First-principles data

An In atom (bonded to 6 O; 3.32 Å from the defect) at interstitial H (charge +1; as a hydroxyl; nearest metals In at 2.3 Å, Ga at 2.4 Å, In at 2.5 Å, Ga at 2.6 Å and Ga at 2.9 Å) in non-crystalline InGaZnO₄ was studied in HSE06 on r2SCAN geometries (remark: such values missed their lab check, which had only other elements; a learned potential made the glass), where its C_Q(¹¹⁵In) equals 138 MHz.